HSE06 gives C_{Al}–V_{Al} in α-alumina [R3̄c] (charge +1, spin 3/2, about C1 symmetry, nucleus: O with 3 Al at 1.87 to 1.94 Å, 5.13 Å from the atom with the most spin, mean of 2 alike) (remark: a state with opposed spins is lower; the ground state is unsure) a principal component of A(¹⁷O) with the smallest absolute value of 24.0 MHz, an intermediate-magnitude principal value of the ¹⁷O hyperfine tensor of 24.1 MHz, a ¹⁷O HFC principal value Aii (greatest in magnitude) of -97.0 MHz and a core-polarization contribution to the ¹⁷O isotropic hyperfine coupling constant of 33.8 MHz. rev-vdW-DF2 on r²SCAN+rVV10 geometries predicts that the reaction Zn-O + H2O → Zn-OH + H-O of one molecule with one Zn-O bond in amorphous InGaZnO4 (at one 2.05 Å bond picked for a low transition state, with the attacked Zn bonded to 4 O, and the leaving O to 2 Ga and 2 Zn at angles of 99°, 113° and 126° to the bond) (remark: not checked against measurements; a learned potential made the glass; other bonds change too; the search is unsure in glasses with a metal) has a pre-reactive complex energy relative to the separated reactants (free molecule and empty glass) of -0.98 eV. a collision-limit estimate on r²SCAN-D4//PBE0-D3(BJ) gives the gas-phase reaction Ti(NMe2)3(SMe) → Ti(NMe2)3 + SMe (remark: not checked against measurements) a log₁₀ of the upper-bound high-pressure-limit rate coefficient in s⁻¹ at 200 °C of -18.6, a log₁₀ of the upper-bound high-pressure-limit rate coefficient in s⁻¹ at 300 °C of -12.1 and a log₁₀ of the upper-bound high-pressure-limit rate coefficient in s⁻¹ at 400 °C of -7.5. r²SCAN+rVV10 predicts that a 5-atom Mo cluster on monolayer MoS2 (remark: this method missed its lab check; reactions weren't searched for, so a lower one may exist) has an energy of the surface-bond-breaking configuration relative to the lowest-energy intact configuration of -0.86 eV.